| Compound | Case | Method | Remark | Result |
|---|---|---|---|---|
| gas-phase dissociative ionization e⁻ + Te(NEt2)(OH) → Te(OH) + NEt2⁺ (rearranged) + 2 e⁻ | - | r2SCAN-D4//ωB97X-D3(BJ) | not checked against measurements | Eth (thermochemical, 0 K) 7.02 eV |
| CH₃OH* dissociation to CH₂OH* and H* on the Rh(111) surface at a Cp precoverage of 1.9 nm⁻² | 1.57 nm² surface supercell | rev-vdW-DF2 | this method missed its lab check on clean surfaces' barriers; it binds differently on the clean surface; the clean surface's cell may differ in width | ΔETS relative to the clean surface (gas-phase reference for both) 0.09 eV |